EuGe2-type BaSi2 was studied in WC, where its density of electronic states g(E) within roughly 0.2 eV on either side of the Fermi level equals 0.274 states/eV per atom and its average band velocity magnitude at EF equals 6.043 10⁵ m/s.
Within OFR2, HfWMn4 in F-43m (+1.5% uniaxial strain along [111]) (remark: doubtful: the average over energy may be far from the value at the Fermi level itself, and can even change the other way) is found to have a density of electronic states g(E) within roughly 0.2 eV on either side of the Fermi level of 1.565 states/eV per atom.
Within PET-OMAD-S (machine-learned potential), Hf5NbAl2C4 in P3m1 is found to have a min. optical phonon freq. at Γ (imag. as negative) of 42.72 cm-1.
BeCu2GeS4 in C2 was studied in SevenNet-0 (machine-learned potential), where its average volume per atom equals 18 Å³/atom.
Within PBEsol, BePb4S3Se2 in I4/mmm is found to have a formation energy from the elements of -0.4 eV per atom.
Within MACE-MPA-0 (machine-learned potential), NiPt3Te4 in Fmmm is found to have an average volume per atom of 26 Å³/atom.
Au2HgSiSTe3 in Cm was studied in SevenNet-0 (machine-learned potential), where its Hill shear modulus equals 3.65 GPa, its Young's modulus (Voigt–Reuss–Hill average) equals 10.36 GPa, its Poisson's ratio νH in the Hill approximation equals 0.419, its polycrystalline longitudinal sound velocity equals 1.880 km s⁻¹, its transverse acoustic velocity vT in polycrystalline form equals 0.703 km s⁻¹ and its Debye temperature (elastic) equals 77.19 K.
Ba2PdS in R-3m was studied in HSE06, where its average volume per atom equals 34 Å³/atom.
wolframite-type ScTaO4 in P2/c (-1.2% uniaxial strain along [010]) was studied in evGW0@r²SCAN, where its theoretical lowest direct band-gap energy E_dir equals 6.436 eV.
Within PBEsol, Rb2TeO4 in I4/mmm is found to have a directionally averaged hole effective mass (harmonic mean) of 2.259 m0, a Hill shear modulus of 35.83 GPa, a Young's modulus (Voigt–Reuss–Hill average) of 89.79 GPa, an elastic constant C11 of 184.5 GPa and an elastic constant C12 of 27.50 GPa.
Within mTASK, Cd6S2SeTe3 in Cm is found to have a directionally averaged hole effective mass (harmonic mean) of 0.345 m0.
Within SevenNet-l3i5 (machine-learned potential), Nb2W3Pt in Cmmm is found to have a min. optical phonon freq. at Γ (imag. as negative) of 41.97 cm-1.
Within r2SCAN, Nb5W2 in R-3m (on the lattice of V5W2) is found to have a density of electronic states g(E) within roughly 0.2 eV on either side of the Fermi level of 0.658 states/eV per atom, a Hill shear modulus of 115.4 GPa, a Young's modulus (Voigt–Reuss–Hill average) of 318.5 GPa, an elastic constant C11 of 580.1 GPa, an elastic constant C12 of 374.6 GPa and an elastic constant C13 of 363.9 GPa.
MnCo3Al2Ga2 in P4/mmm (P4/mmm order with 8% unlike pairs) was studied in PBEsol, where its magnetization M equals 0.3 μB per atom.
Within HSE06+D3(BJ), ZrSeTe in P-1 (on the lattice of ReSeTe) is found to have a theoretical band-gap energy of 0.0 eV.
Within PET-OMat-S (machine-learned potential), ordered Rh5Sn0.5Ge2.5 in Pm (+3% biaxial strain in the (001) plane, other dimensions held) is found to have a strain energy per atom of 29.61 meV/atom and a mean in-plane stress (negative in compression) of 9.880 GPa.